Calculated properties

Crystal & Space group & Method & Remark & Result \\
\hline
Zr$_{2}$Rh$_{4}$NiPd & Cmmm & PET-OMat-S (machine-learned potential) & without LO-TO splitting & highest-frequency Γ mode without LO–TO splitting 216 cm-1 \\
Cu$_{3}$W$_{13}$ & Amm2 & PET-MAD-S 1.6 (machine-learned potential) & - & compression modulus 240 GPa \\